Calculated properties

amorphous Ga-Zn oxide (Ga:Zn = 5:1), Ga atom (neighbours O at 1.88, 1.92, 1.93 and 1.98 Å; H at 1.66 Å; nearest metal Ga at 2.80 Å; 1.66 Å from the defect) at interstitial H (charge -1; as H on metal; nearest metals Ga at 1.7 Å, Ga at 1.9 Å, Ga at 2.7 Å, Ga at 3.3 Å and Ga at 3.4 Å); r2SCAN (remark: not checked against measurements; a learned potential made the glass; usually not the lowest form at this charge; without the cell's charged background, about 0.2 eV higher per unit of positive charge; with the core hole its sign may differ); initial-state contribution to the Ga 1s binding energy shift from the average over Ga atoms in the defect-free film -0.12 eV; Ga 1s binding energy shift in the initial-state approximation, relative to the same atom without the defect -0.32 eV
amorphous In-Ga oxide (In:Ga = 1:1), Ga atom (bonded to 4 O; 3.11 Å from the defect) at an O vacancy with one H 2.5 Å away (charge -1; as H on metal; the missing O was bonded to 3 In; the metals nearest to the vacant site are In at 1.6 Å, In at 1.9 Å, In at 2.2 Å, Ga at 3.2 Å and In at 3.5 Å); r2SCAN (remark: not checked against measurements; a learned potential made the glass; metals trap two of the electrons, and in HSE06 such forms are almost never as stable as charge +1; without the cell's charged background, about 0.2 eV higher per unit of positive charge; with the core hole its sign may differ); initial-state contribution to the Ga 1s binding energy shift from the average over Ga atoms in the defect-free film -0.05 eV; Ga 1s binding energy shift in the initial-state approximation, relative to the same atom without the defect -0.07 eV